First-principles data

We ran DFT-r2SCAN on ScAlF6 (R-3) and found that its shear modulus is 39 GPa and its Young's modulus is 75 GPa.
When V$_{2}$RhIr intermetallic (Amm2) is calculated with DFT-r2SCAN, the shear modulus is 115 GPa and the Young's modulus is 301 GPa.
We ran DFT-r2SCAN on PtS (P42/mmc) and found that its shear modulus is 36 GPa and its Young's modulus is 99 GPa.
We ran DFT-PBEsol on V2CTe (P63/mmc) and found that its shear modulus is 67 GPa and its Young's modulus is 176 GPa.
We ran r2SCAN+rVV10 on MgSi4C4 (P-3m1) and found that its shear modulus is 167 GPa and its Young's modulus is 388 GPa.
When cadmium manganese telluride (Cd$_{4}$Mn$_{5}$Te$_{9}$) (I$\bar{4}$m2) is calculated with r2SCAN+rVV10, the shear modulus is 12.5 GPa and the Young's modulus is 34.3 GPa.
When potassium tantalum arsenide (K$_{3}$Ta$_{2}$As) (Cmcm) is calculated with DFT-r2SCAN, the shear modulus is 8 GPa and the Young's modulus is 21 GPa.
We ran r2SCAN+rVV10 on neodymium bismuth oxide (Nd$_{2}$BiO$_{2}$) (P$\bar{3}$m1) and found that its shear modulus is 19 GPa and its Young's modulus is 54 GPa.
We ran DFT-r2SCAN on scandium zirconium titanium nitride (Sc$_{2}$ZrTiN$_{4}$) (R$\bar{3}$m) and found that its shear modulus is 179 GPa and its Young's modulus is 430 GPa.
We ran DFT-r2SCAN on Mg$_{2}$AsP (P2$_{1}$2$_{1}$2$_{1}$) and found that its shear modulus is 30 GPa and its Young's modulus is 76 GPa.
We ran DFT-PBEsol on barium niobium oxide (BaNb$_{3}$O$_{6}$) (P$\bar{6}$2m) and found that its shear modulus is 67 GPa and its Young's modulus is 170 GPa.
When RaAs$_{2}$O$_{6}$ (C2) is calculated with r2SCAN+rVV10, the shear modulus is 30 GPa and the Young's modulus is 76 GPa.
We ran DFT-PBEsol on tantalum niobium selenide (TaNb$_{2}$Se) (P4/nmm) and found that its shear modulus is 44 GPa and its Young's modulus is 112 GPa.
When Ba2HfTe2Se2 (Pbam) is calculated with r2SCAN+rVV10, the shear modulus is 23 GPa and the Young's modulus is 57 GPa.
We ran DFT-r2SCAN on scandium manganese cobalt silicide (ScMn$_{3}$Co$_{8}$Si$_{4}$) (Pm$\bar{3}$m) and found that its shear modulus is 121 GPa and its Young's modulus is 307 GPa.
When bismuth copper iodide (Bi$_{2}$CuI$_{7}$) (P1) is calculated with r2SCAN+rVV10, the shear modulus is 10 GPa and the Young's modulus is 26 GPa.
We ran r2SCAN+rVV10 on bismuth cadmium iodide (BiCdI$_{2}$) (P$\bar{3}$m1) and found that its shear modulus is 9 GPa and its Young's modulus is 24 GPa.
We ran DFT-r2SCAN on lithium magnesium zirconium nitride (LiMgZr$_{4}$N$_{6}$) (Pmmm) and found that its shear modulus is 144 GPa and its Young's modulus is 350 GPa.
When Pd$_{2}$OCl$_{2}$ (I4$_{1}$/amd) is calculated with DFT-r2SCAN, the shear modulus is 13 GPa and the Young's modulus is 37 GPa.
When copper scandium selenide (Cu$_{9}$Sc$_{5}$Se$_{12}$) (Cm) is calculated with r2SCAN+rVV10, the shear modulus is 34 GPa and the Young's modulus is 88 GPa.
When TiTaNb$_{2}$C$_{2}$N$_{2}$ (R$\bar{3}$m) is calculated with DFT-r2SCAN, the shear modulus is 197 GPa and the Young's modulus is 488 GPa.
When Mg2InGa4 (I4/mmm) is calculated with DFT-r2SCAN, the shear modulus is 28 GPa and the Young's modulus is 72 GPa.
When Rh$_{2}$Ga$_{9}$ intermetallic (I4/m) is calculated with DFT-r2SCAN, the shear modulus is 15 GPa and the Young's modulus is 43 GPa.
When lithium zirconium nitride (Li$_{2}$Zr$_{3}$N$_{4}$) (R$\bar{3}$m) is calculated with DFT-r2SCAN, the shear modulus is 139 GPa and the Young's modulus is 343 GPa.
When InGaHf2N2Cl2 (P-3) is calculated with DFT-r2SCAN, the shear modulus is 11 GPa and the Young's modulus is 31 GPa.
We ran r2SCAN+rVV10 on Zn2TiSnN4 (Pmn21) and found that its shear modulus is 65 GPa and its Young's modulus is 173 GPa.
We ran r2SCAN+rVV10 on tetragonal Tl2HgSnTe4 (#121) and found that its shear modulus is 15 GPa and its Young's modulus is 37 GPa.
We ran DFT-r2SCAN on Ga$_{5}$Sb$_{4}$P (I$\bar{4}$) and found that its shear modulus is 38 GPa and its Young's modulus is 95 GPa.
When zirconium tantalum boride (ZrTaB$_{4}$) (P6/mmm) is calculated with DFT-r2SCAN, the shear modulus is 229 GPa and the Young's modulus is 539 GPa.
When potassium barium thallium germanide (KBaTlGe) (F$\bar{4}$3m) is calculated with DFT-r2SCAN, the shear modulus is 12 GPa and the Young's modulus is 31 GPa.
We ran r2SCAN+rVV10 on lithium cadmium gallium arsenide (LiCdGa$_{3}$As$_{4}$) (P$\bar{4}$3m) and found that its shear modulus is 36 GPa and its Young's modulus is 91 GPa.
When magnesium antimonide (MgSb$_{3}$) (Im$\bar{3}$m) is calculated with r2SCAN+rVV10, the shear modulus is 17 GPa and the Young's modulus is 45 GPa.